Computed values

We ran r2SCAN+D3(BJ) on CdClI (space group No. 8) (Cm ordered phase, 50% dissimilar pairs) and found that its density ρ is 5.024 g/cm^3 and its mean nearest-neighbour (NN) spacing is 2.793 Å. When Ga2B3N5 (space group Cm) (+1.5% biaxial strain in the (010) plane) is calculated with r²SCAN (remark: doubtful), the hole effective mass (harmonic mean over directions) is 0.642 m₀. We ran HSE on In2B4PSb5 (space group P3m1) (-1.5% biaxial strain in the (0001) plane) and found that its density of states within about 0.4 eV of the Fermi energy is 0.245 states/eV per atom. We ran r²SCAN on barium borophosphate (space group No. 154) and found that its calculated VBM–CBM gap is 6.43 eV. We ran r2SCAN+D3(BJ)-ATM on rubidium tetrathioarsenate (space group No. 217) and found that its total (electronic + ionic) dielectric constant is 7.3. We ran HSE12 on ordered Hf₀.₂Ti₀.₈S₂ (space group No. 164) and found that its calculated direct gap Eg,dir is 1.504 eV. We ran HISS on C₈H₅ClN₄ (space group No. 2) and found that its electron effective mass is 1.92 m₀. We ran EAM (force field) on Co₂Ag₂Cu (space group No. 160) and found that its frequency of the lowest Γ-point optical mode (negative values denote imaginary frequencies) is 53.09 cm^-1. We ran PET-OMat-S (machine-learned potential) on Sr₂Zn₄Ga₃Sn (space group No. 115) (-1.2% equibiaxial strain in (110)) and found that its E_strained − E_unstrained is 1.798 meV per atom and its mean in-plane stress (negative in compression) is -1.087 GPa. We ran SevenNet-0 (machine-learned potential) on YAgSn (space group No. 186) and found that its mean atomic volume is 24.2 Å^3/atom. When HfNb₂P (space group No. 63) (external pressure of 15 GPa) is calculated with GGA-PBEsol, the density of states within about 0.2 eV of the Fermi energy is 0.473 states/eV per atom. When ordered Ge₀.₂Si₀.₈C (space group No. 156) is calculated with GFN1-xTB (tight binding), the elastic stiffness constant C13 is 82.22 GPa, the elastic stiffness constant C33 is 431.6 GPa, the elastic stiffness constant C44 is 110.2 GPa, the Poisson's ratio νH in the Hill approximation is 0.230, the theoretical Vickers hardness (Hv, empirical model) is 19.58 GPa and the vL (polycrystal) is 10.21 km s⁻¹.